Nb₃W [Fm3̄m]; DFT (r2SCAN); resistivity at 300 K of a square wire 8 nm wide in r2SCAN: 17.9 μΩ cm
Ta₅W₅Mo₂ [P4/mmm]; DFT (r2SCAN); resistivity at 300 K of a square wire 8 nm wide in r2SCAN: 14.0 μΩ cm
YRuB2 [Pnma]; DFT (r2SCAN); resistivity at 300 K of a square wire 8 nm wide in r2SCAN: 218.2 μΩ cm
Zr8O3N2 [R-3m]; DFT (r2SCAN); resistivity at 300 K of a square wire 8 nm wide in r2SCAN: 105.0 μΩ cm
HoPtGe [Pnma]; DFT (r2SCAN); resistivity at 300 K of a square wire 8 nm wide in r2SCAN: 37.3 μΩ cm
Y₂RhSi [Amm2]; DFT (r2SCAN); resistivity at 300 K of a square wire 8 nm wide in r2SCAN: 73.6 μΩ cm
fcc calcium [Fm3̄m]; DFT (r2SCAN); resistivity at 300 K of a square wire 8 nm wide in r2SCAN: 27.0 μΩ cm
CuAl2-type Ta₂Ni; DFT (r2SCAN); resistivity at 300 K of a square wire 8 nm wide in r2SCAN: 37.6 μΩ cm
YAu6Si2 [P4/mmm]; DFT (r2SCAN); resistivity at 300 K of a square wire 8 nm wide in r2SCAN: 36.9 μΩ cm